Simulation summary

Formula & Space group & System & Functional & Result \\
\hline
Rb$_2$Tl$_2$In & #1 & - & r²SCAN+rVV10 & E$_{form}$ -0.18 eV atom⁻¹ \\
LiZnGaO$_3$ & #14 & - & DFT-r2SCAN & atomic volume 11.6 Å^3/atom \\
YbMg$_2$B$_6$ & #191 & - & DFT-r2SCAN & calculated energy band gap 0.00 eV \\
Ac$_2$GeI$_2$ & #166 & - & r²SCAN+rVV10 & atomic volume 41.2 Å^3/atom \\
Zr$_3$Pt$_4$Sb$_4$ & #121 & - & DFT-r2SCAN & atomic volume 23.2 Å^3/atom \\
YFeI & #164 & NM calculation & r²SCAN+rVV10 & mass per unit volume 5.87 g/cc; cohesive energy E$_c$ 4.17 eV atom⁻¹; DOS at the Fermi level 0.803 per eV per atom \\
NaAlS$_2$ & #122 & wavelength: 2090 & at 2090 nm, r²SCAN carried to HSE06's gap by Miller's rule & max. d$_{eff}$ (phase-matched, λ = 2090 nm) 0.00 pm/V; d_eff²/n³ for phase-matched SHG at 2090 nm 0.00 pm²/V²; orientationally averaged second-order non-linear coefficient d for a 2090 nm pump 2.21 pm/V; maximum SHG coefficient d for parallel pump and harmonic polarizations at 2090 nm 3.01 pm/V \\
Li$_2$Pd$_3$As$_2$O$_{10}$ & #2 & - & the learned potential PET-MAD, at its own relaxed structure and not DFT's & MLIP-relaxed volume 11.87 Å^3/atom; formation energy of the structure optimised solely with a machine-learnt potential -1.006 eV atom⁻¹; energy above hull after MLIP-only relaxation 219 meV/atom \\